Aurivillius-phase SBT (#36), Bi-site Ba
functional: r2SCAN
remark: this charge state isn't settled
distance between Ba and its nearest neighbor O in the +3 charge state: 2.63 Å
Ba off-site displacement, q = +3: 0.89 Å
distance between Ba and its nearest neighbor O in the -1 charge state: 2.64 Å
Ba off-site displacement, q = -1: 0.56 Å